We ran DFT (r2SCAN) on SnZnAgNaS4 (No. 82) (ε_biax = +2% in the (100) plane) and found that its volume per atom is 23.8 Å³/atom.

When Hg3Pb3S2Se4 (No. 164) is calculated with PET-OMat-S (machine-learned potential), the volume per atom is 26.3 Å³/atom.